DFT results

Y2SnTe4 in P-1, no. 2, Pb on the Sn site, 1 of 5 replaced by DD-PBE0 → calculated maximum gap around the Fermi energy 0.934 eV, calculated highest occupied to lowest unoccupied eigenvalue gap 0.934 eV
HgZn2S3 in P2_1, no. 4, Bi on the Hg site, 1 of 4 replaced by r2SCAN+D4 → calculated maximum gap around the Fermi energy 1.542 eV, calculated highest occupied to lowest unoccupied eigenvalue gap 0.000 eV
Li2NbO3 in C2/m, no. 12, Sb on the Nb site, 1 of 6 replaced by DD-r2SCANH (remark: doubtful) → calculated maximum gap around the Fermi energy 2.462 eV
SrSiO3 in Pm-3m, Zr substituting for Sr, 1 in 8 by HSE06 (remark: doubtful: the moment doesn't fit the electron count, so bands are partly filled on this k-mesh) → calculated maximum gap around the Fermi energy 4.646 eV, calculated highest occupied to lowest unoccupied eigenvalue gap 0.000 eV, net μ_spin per cell 1.75 Bohr magnetons, largest single-site spin moment (m_max) 1.249 Bohr magnetons